[r²SCAN + transition-state theory with r²SCAN vibrations] TaSi2 (P6222, hexagonal), Ta excess of 0.2 at.% (remark: this method missed its lab check on diffusion in compounds; a lower path may exist): Arrhenius activation energy of the basal-plane mass-transport diffusion coefficient of Ta (not the tracer coefficient) at 300 °C = 2.48 eV, base-10 logarithm of the in-plane (basal) diffusion coefficient of Ta for net transport rather than tracer motion, in cm²/s, at 100 °C = -37.8, base-10 logarithm of the in-plane (basal) diffusion coefficient of Ta for net transport rather than tracer motion, in cm²/s, at 300 °C = -26.1, base-10 logarithm of the in-plane (basal) diffusion coefficient of Ta for net transport rather than tracer motion, in cm²/s, at 400 °C = -22.8, pre-exponential factor of the net-transport (non-tracer) diffusion coefficient of Ta in the basal plane = 6e-05 cm²/s, activation volume for Ta diffusion perpendicular to the c axis, net transport rather than tracer = 0.24 atomic volumes
[PBEsol + transition-state theory with r²SCAN vibrations] Al3Ta (I4/mmm, tetragonal), off-stoichiometric, +0.2 at.% Ta, Strukturbericht D0_22 (remark: the same calculation in r2SCAN missed its lab check on diffusion in compounds; a lower path may exist): Arrhenius activation energy of the basal-plane mass-transport diffusion coefficient of Ta (not the tracer coefficient) at 300 °C = 2.40 eV, base-10 logarithm of the in-plane (basal) diffusion coefficient of Ta for net transport rather than tracer motion, in cm²/s, at 100 °C = -36.9, base-10 logarithm of the in-plane (basal) diffusion coefficient of Ta for net transport rather than tracer motion, in cm²/s, at 300 °C = -25.6, base-10 logarithm of the in-plane (basal) diffusion coefficient of Ta for net transport rather than tracer motion, in cm²/s, at 400 °C = -22.5
[PBEsol + transition-state theory with r²SCAN vibrations] Ta2Si (I4/mcm, tetragonal), Si excess of 0.2 at.% (remark: the same calculation in r2SCAN missed its lab check on diffusion in compounds; a lower path may exist): local Arrhenius slope −k_B ∂ln D/∂(1/T) at 300 °C for net-transport, non-tracer D of Ta along c = 4.59 eV, log₁₀(D_c / cm² s⁻¹) for net Ta transport at 100 °C (non-tracer) = -66.4, log₁₀(D_c / cm² s⁻¹) for net Ta transport at 300 °C (non-tracer) = -44.9, log₁₀(D_c / cm² s⁻¹) for net Ta transport at 400 °C (non-tracer) = -38.9